First-principles data

| Compound | Symmetry | System | Method | Remark | Result |
|---|---|---|---|---|---|
| rhombohedral LaAlO3 | - | V_O, net spin 1 μB at charge +1 and 0 μB at charge 0 | HSE06 hybrid DFT | such barriers missed their lab check, and real ones can be far lower | classical capture barrier from the configuration-coordinate curves (electron capture at charge +1) 0.08 eV; Marcus capture barrier (electron capture at charge +1) 0.06 eV; classical capture barrier from the configuration-coordinate curves (hole capture at charge 0) 1.87 eV; Marcus capture barrier (hole capture at charge 0) 1.96 eV |
| polar orthorhombic (Pca21) Hf0.5Zr0.5O2 with La on 6.25% of the cation sites and Ta on 6.25% of the cation sites | - | clamped to the polar phase's (001) plane at +2% biaxial strain, in its own lowest orientation, one quasi-random Hf14Zr14La2Ta2O64 cell | HSE06 on r²SCAN+rVV10 geometries | not checked against measurements | calculated band gap (counting any defect levels) 5.3 eV |
| single Au adatom at a type-A step edge (square microfacet) of Rh(111) | - | - | transition-state theory on RPBE with PBEsol's prefactor | the same calculation in r2SCAN+rVV10 missed its lab check on barriers; the prefactor is assumed, and may be tenfold off | rate per path of descending the step by exchange (25 °C) 0.014 s⁻¹; rate per path of descending the step by exchange (100 °C) 8.7 s⁻¹; rate per path of descending the step by exchange (250 °C) 13000 s⁻¹; rate per path of descending the step by exchange (400 °C) 790000 s⁻¹ |
| C_Si near the nitrided SiO2/4H-SiC(11-20) interface | - | 6.8 Å into the 4H-SiC from interface 1, at a site bonded to 4 C | r2SCAN meta-GGA | one site in one model; the same calculation in HSE06 missed its lab check | effective correlation energy U (charge 0) 4.14 eV |
| bare GaAs(001)-c(4×4)α | - | reaction CCl4(g) → CCl3* + Cl* (dissociative adsorption; CCl3 goes to the As atom and Cl to the Ga atom) at the two atoms of one dimer (bare Ga and bare As), the dimer is the middle one of its block, 1.28 nm² cell | r²SCAN+rVV10 | not checked against measurements | adsorption energy before reaction (negative if bound) -0.62 eV; reaction energy (from the separated reactants to the product) -1.90 eV |
| Ge-Si bond breaking by H2O in the water-solvated Ge(SiH3)(OH)2-SiH3 cluster model of SiGe | - | 2 further explicit waters, in pure water, a second alternative to the lowest path found, direct path with no adduct | PBE0-D3(BJ)/SMD//B3LYP-D4 | this method missed its lab check; ωB97M-V's barriers for Ge and SiGe are far above those from measured etch rates | Gibbs energy barrier at 25 °C (largest rise from the reactants or any minimum reached first) 157.5 kJ/mol |
| GaP (space group F-43m) doped with 7.7×10²⁰ cm⁻³ Sn occupying 3.12% of the Ga sublattice | - | periodic array of neutral dopants, at the undoped r2SCAN lattice | r2SCAN meta-GGA | not checked against measurements; rough, as the carriers share unlike valleys | mean linear lattice strain if the cell were freed 0.242 %; linear lattice strain per dopant density 3.14 Å³; calculated change in the band gap from the dopants' lattice strain alone 0.012 eV |
| amorphous indium-zinc oxide (1:1 In:Zn) | - | In atom (bonded to 5 O; to 6 O without the defect; 3.63 Å from the defect) at an O vacancy holding one H (charge +1; as H on metal; the missing O was bonded to 1 In and 3 Zn; nearest metals Zn at 2.0 Å, In at 2.2 Å, Zn at 2.3 Å, In at 3.0 Å and Zn at 3.1 Å) | LAK on r²SCAN geometries | such values missed their lab check, which had only other elements; a learned potential made the glass; includes a lasting rearrangement of the glass | quadrupole coupling C_Q of ¹¹⁵In 353 MHz |
| aqueous-phase oxidation by the HO2⁻ anion of the Ge–H bond in SiGe modeled as a Ge(GeH3)(SiH3)2–H cluster | - | 3 further explicit waters, etchant at 1 mol/L, one-step oxidation | ωB97M-V/C-PCM//B3LYP-D4 | this method missed its lab check; probably too high, as this functional overestimates saddles with a long O-O bond; ωB97M-V's barriers for Ge and SiGe are far above those from measured etch rates | Gibbs energy barrier at 25 °C (largest rise from the reactants or any minimum reached first) 139.4 kJ/mol; log10 of the Eyring rate per bond in s⁻¹ (25 °C, 1 mol/L of etchant) -11.6 |
| single H atom on freestanding 1L h-BN with one V_B defect | - | - | RPBE-D3(0) on r²SCAN+rVV10 geometries | r2SCAN+rVV10 missed the one such barrier measured; the top is no saddle, but the path's highest minimum; only between two bound sites, not for getting free; leaving the opening costs more; partly strain, at r2SCAN+rVV10's lattice constant | barrier to pass through the sheet from where it lands 0.00 eV |
| zinc-blende InP | F-43m | Os on In's site, net spin 0 μB at charge +1 and 1 μB at charge 0 | HISS + one-dimensional multiphonon theory with HSE06 coupling | from an extrapolated curve; other routes probably dominate; such values missed their lab check badly, and real capture can be far faster | direct multiphonon capture cross-section at 300 K (electron capture at charge +1) 1.3e-18 cm² |
| α-quartz SiO2(0001) with a geminal silanol density of 9.7 nm⁻² | - | band of the bend of OH bonded to Si (the lower in wavenumber of 2 such; 3 modes per cell), 1.4 nm² cell | r²SCAN+rVV10 | such values missed their lab check in r2SCAN+rVV10 | harmonic wavenumber of the band's lowest mode 1003 cm-1; harmonic wavenumber of the band's highest mode 1016 cm-1 |
| amorphous indium-gallium oxide (1:2 In:Ga) | - | O atom (bonded to 1 In and 2 Ga; to 1 In and 3 Ga without the defect; 1.88 Å from the defect) at an O vacancy (charge +2; the missing O was bonded to 1 In and 2 Ga; nearest metals Ga at 2.0 Å, Ga at 2.3 Å, In at 2.5 Å, Ga at 2.9 Å and Ga at 3.1 Å) | r2SCAN meta-GGA | such values missed their lab check; a learned potential made the glass | quadrupole coupling C_Q of ¹⁷O 5.42 MHz; field-gradient asymmetry η 0.49 |
| AlP (F-43m) with 6.25% of the Al atoms replaced by Cd (1.5×10²¹ cm⁻³) | - | periodic array of neutral dopants, at the undoped r2SCAN lattice, no spin-orbit coupling | HSE06 on r²SCAN geometries | this method missed its lab check; the mass is rough, as the band is strongly mixed | optical effective mass of the holes 0.667 m_e; unscreened plasma energy 1.77 eV |
| V_N–H pair near the Si3N4/GaN heterointerface on the polar faces | - | 6.0 Å into the GaN from interface 2, the N face, (000-1), of GaN against Si3N4 | HSE06 hybrid DFT | one site in one model; shallow levels aren't counted; the passivant doesn't stay bonded at the defect | stable charge with the Fermi level at the VBM of GaN 2 e; stable charge with the Fermi level at the CBM of GaN 0.00 e |
| Hf2Si2O5N2 (amorphous) | - | reaction Si-O + HCl → Si-Cl + H-O of one molecule with one Si-O bond, at one 1.62 Å bond picked as typical, with the attacked Si bonded to 4 O, and the leaving O to 1 Si and 2 Hf at angles of 125° and 126° to the bond | rev-vdW-DF2 on r²SCAN+rVV10 geometries | the same calculation in r2SCAN+rVV10 missed its lab check on reaction energies; a learned potential made the glass; other bonds change too; the search is unsure in glasses with a metal; the molecule falls apart with no barrier; the attacked bond doesn't fully break | reaction energy (from the free gas and the empty glass, negative if favourable) 2.63 eV |
| adsorbate-free Ta (110) facet | - | N atom (in H3N2; bonded to H and N, and to 2 Ta of the surface) of the adsorbed product of the step N2H4 → NHNH2* + H* (N2H4 dissociates at a bond to H), coverage 0.81 per nm² | r²SCAN on r²SCAN+rVV10 geometries | the product may have lower forms | Bader charge of N (ground state) -1.00 e; Bader charge of N (with the core hole, counting its charge) -0.99 e; adsorbate's gain of Bader electrons with the core hole (which overstates the charge transfer) 0.55 |
| layered hexagonal (held flat) AlN with Ti on 8.33% of the cation sites and C on 8.33% of the anion sites | - | stress-free, one quasi-random Al44Ti4C4N44 cell | HSE06 on r²SCAN+rVV10 geometries | not checked against measurements | highest filled level relative to the wurtzite phase's (aligned at the anions) 0.76 eV; lowest empty level relative to the wurtzite phase's (aligned at the anions) -0.44 eV |
| individual B atom on an uncovered TiC(100) substrate | - | - | r²SCAN+rVV10 | not checked against measurements | adsorption energy from the free atom (negative if bound) -5.592 eV |
| m-HfO2 | - | Zr_Hf–Si_Hf, charge +1, spin 1/2, about C1 symmetry, nucleus: Hf with 7 O at 2.05 to 2.23 Å, 2.18 Å from the atom with the most spin | HSE06 hybrid DFT | - | net spin on the atom (in its Voronoi cell) -0.005 electrons; net d spin on the atom (in its PAW sphere) -0.005 electrons |
| NiCl2(10-14) slab | - | ligand transfer Cl* + Zn(CH3)2 → CH3* + ZnCl(CH3), which hands CH3 to a top Ni atom (originally bonded to 5 Cl), 1.44 nm² cell | r²SCAN+rVV10 | not checked against measurements | adsorption energy before reaction (negative if bound) -0.71 eV; reaction energy (from the separated reactants to the separated products, in the surface's lowest form found) 0.80 eV |
| Ti2N | P42/mnm | dissolved Sb, rich limits set by the pure elements or spontaneous vacancies, ignoring other compounds | r2SCAN meta-GGA | not checked against measurements | equilibrium activation energy of diffusion as an interstitial, from its most stable site (Ti-rich) 2.16 eV; equilibrium activation energy of diffusion as an interstitial, from its most stable site (N-rich) 4.37 eV |
| amorphous In-Zn oxide (In:Zn = 1:2) | - | Zn atom (bonded to 4 O at 1.90 to 2.06 Å), defect-free, quenched sample 6 | HSE06 on r²SCAN geometries | such values missed their lab check; a learned potential made the glass | quadrupole coupling C_Q of ⁶⁷Zn 28.5 MHz |
| alpha-Al2O3 | R-3c | La on Al's site next to Zr on Al's site, charge 0, spin 1/2, about C3 symmetry, nucleus: La with 9 O at 2.15 to 2.95 Å, part of the defect, 3.04 Å from the atom with the most spin | DD-PBE0 on HSE06 geometries | hardly checked against measurements for such a metal; the isotropic part lacks core polarization | isotropic ¹³⁹La hyperfine coupling a 0.92 MHz; axial ¹³⁹La hyperfine coupling b (A∥ = a + 2b) 3.40 MHz |